First-principles data

According to mBJ, rhombohedral ZnSiN2 (space group R-3m, no. 166) ([0001] axis strained uniaxially by +2.4%) has a me* of 0.48 m_e. According to r²SCAN, ZrGe2C3 (space group Imm2) has a me* of 0.35 m_e.